- MoSi2-type Au2Al (I4/mmm), +2% biaxial strain in the (110) plane: PET-OMAD-S (machine-learned potential) (remark: without LO-TO splitting) highest Γ-point phonon frequency 235 cm^-1
- Zr2CoIr3In2 (C222), +2% biaxial strain in the (010) plane: r2SCAN electronic DOS in a window of about ±0.2 eV centered on the Fermi energy 0.377 states/eV per atom, energy relative to the unstrained structure 9.805 meV atom⁻¹, mean in-plane stress σ∥ (positive = tensile) 4.315 GPa